Simulation summary

formula  symmetry  case  theory  remark  result
AgErTe2  R-3m  -  MACE-MPA-0 (machine-learned potential)  -  ΔEf -0.9 eV/atom
Sc3InAlN5  R3m  -  DFT-r2SCAN  -  frequency of the lowest Γ-point optical mode (negative values denote imaginary frequencies) 104.3 1/cm; Tr(κL)/3 at 300 K 9.137 W m⁻¹ K⁻¹; in-plane (⊥ c) lattice thermal conductivity at 300 K 10.22 W m⁻¹ K⁻¹; lattice thermal conductivity κL along c at 300 K 6.968 W m⁻¹ K⁻¹; mean phonon thermal conductivity κph at 300 K, excluding phonon-isotope scattering 9.142 W m⁻¹ K⁻¹
LaCuSe2  C2/m  -  DFT-HSE06  -  calculated direct band gap 2.326 eV
hexagonal NbRuSi  No. 187  (10-10) in-plane biaxial strain of +3%  DFT-r2SCAN  without LO-TO splitting  ω_max(Γ) 374 1/cm
orthorhombic WP2  No. 36  (001) in-plane biaxial strain of +2%  PET-OMAD-S (machine-learned potential)  -  frequency of the lowest Γ-point optical mode (negative values denote imaginary frequencies) 141.7 1/cm
tetragonal BaSrWMoO8  No. 82  -  vdW-DF-cx+U  -  orientationally averaged effective hole mass (harmonic average) 2.619 m_e; mixing energy relative to Ba2WMoO8 and Sr2WMoO8 in the I-4 structure 9.045 meV per atom
triclinic TlTeS  No. 1  -  DFT-PBEsol  -  ΔEf -0.2 eV/atom
tetragonal MgZn4SSe4  No. 119  uniaxially strained by +2% along [001], zero transverse strain  DFT-r2SCAN  -  frequency of the lowest Γ-point optical mode (negative values denote imaginary frequencies) 50.07 1/cm
rhombohedral Al7P3As3Sb  No. 160  -  DFT-PBEsol  -  bulk modulus B 74 GPa
trigonal HfMoS3Te  No. 156  under an applied pressure of 3 GPa  DFT (LDA)  -  calculated electronic band gap 0.0 eV
cubic ZnSiF6  No. 225  -  DFT-r2SCAN  -  frequency of the lowest Γ-point optical mode (negative values denote imaginary frequencies) -72.94 1/cm; mean clamped-ion dielectric constant 1.946; directionally averaged long-wavelength refractive index 1.395; linear birefringence (e-ray index minus o-ray index) 0.000
monoclinic Ba2SrMg2Bi4  No. 12  -  DFT-PBEsol  -  ΔEf -0.8 eV/atom
monoclinic MgAu2SnSSe3  No. 8  -  PET-OMat-S (machine-learned potential)  -  ΔEf -0.4 eV/atom
tetragonal Co2HfSi2  No. 139  -  DFT-HSE06  -  ΔEf -0.6 eV/atom
SrPt2ZnCd  I-4m2  -  M06-SX  -  calculated electronic band gap 0.0 eV
8H-ZnS  No. 186  -3.6% equibiaxial strain in (10-10), other strain components zero  DFT-HSE06  -  frequency of the lowest Γ-point optical mode (negative values denote imaginary frequencies) 31.27 1/cm
trigonal Zr3S5Te  No. 156  -  DFT (LDA)  -  electronic DOS in a window of about ±0.2 eV centered on the Fermi energy 0.213 states/eV per atom
orthorhombic CoBiSe  No. 31  -  DFT (LDA)  -  volume per atom 19 A^3/atom
tetragonal ZrIn2Al  No. 139  -  SCAN+rVV10  -  ΔEf -0.4 eV/atom
trigonal CoCuSn2  No. 164  -  DFT-HSE06  -  volume per atom 18 A^3/atom
rhombohedral CdB2TiO6  No. 148  -  GW (G0W0 from r²SCAN)  -  calculated direct band gap 5.021 eV
orthorhombic NH4At  No. 44  (001) in-plane biaxial strain of -2%  PET-MAD-S 1.6 (machine-learned potential)  -  volume per atom 18 A^3/atom
trigonal In2PAs  No. 156  (0001) in-plane biaxial strain of +2.4%  SevenNet-0 (machine-learned potential)  -  frequency of the lowest Γ-point optical mode (negative values denote imaginary frequencies) 38.42 1/cm
monoclinic MgCuGaSe3  No. 8  -  DFT-HSE06  -  crystal density 4.640 g/cm3; avg. NN distance rNN 2.431 Å; lattice parameter a 13.43 Å; cell parameter along the b axis 4.035 Å; c-axis lattice parameter 5.769 Å; lattice parameter β (conventional cell) 115.4 °